LaPt2Zn2 in I4/mmm, Ga substituting for Zn, 25% Ga by optB88-vdW → DOS within ~0.4 eV of EF 0.491 states/eV per atom
monoclinic Al1 N4 Sc1 Y2 (010) in C2/m, no. 12, 8.1 Å thin film by r2SCAN → electron affinity χ 2.15 eV
NaAu3HfTe4 in P-43m, neutral Na vacancy, 36-atom cell, from the pure elements by r2SCAN → energy of formation 1.64 eV
trigonal Hf2 Se4 Ta1 Te2 in P3m1, no. 156, neutral Se vacancy (V_Se) (site 3 of 4), 36-site supercell, all Δμ = 0 relative to the elemental phases by rVV10 → energy of formation 3.71 eV
Ca2Al3Se6 in C2/m by r2SCAN → calculated bandgap 0.00 eV
hexagonal Ca3 In1 Na3 P4 in P63mc, no. 186, neutral Ca vacancy (V_Ca), 44-atom host supercell by mTASK → calculated max. energy gap near EF 2.522 eV, calculated energy gap between occupied and unoccupied states 0.000 eV
rhombohedral La1 Y4 (10-11) in R-3m, no. 166, 9.2 Å thin film by PBEsol → γ_surf 1.14 J m⁻²
bixbyite In2O3 in Ia-3, As substituting for In (site 1 of 2), 1 in 16 by r²SCAN+rVV10 (remark: doubtful: it includes the strain energy of another functional's geometry) → substitution energy 2.95 eV
tetragonal Pt1 Rh3 in I4/mmm, no. 139, neutral O interstitial defect (O_i), 32-site supercell, μ_Pt at the Pt-rich limit by HSE06 (remark: doubtful: it includes the strain energy of another functional's geometry) → energy of formation 1.12 eV
FeIr6Ga5 in C2/m, Al substituting for Ga (site 3 of 3), 1 in 10 by PBEsol+DMFT → maximum PM-phase persistent d-shell moment 2.826 μB, max. d-shell μ_inst 2.960 μB
triclinic La6 S1 Sn2 Te3 in P-1, no. 2, Sr dopant on a La site (Sr_La) (next to 2 S, 1 Sn and 3 Te), substitution level 1/18 by PET-MAD-S 1.6 (machine-learned potential) → substitution energy -0.08 eV
K1 Tl1, (11-20) surface slab, t ≈ 11 Å, outermost Tl atoms replaced with Hg by LDA → calculated bandgap 0.00 eV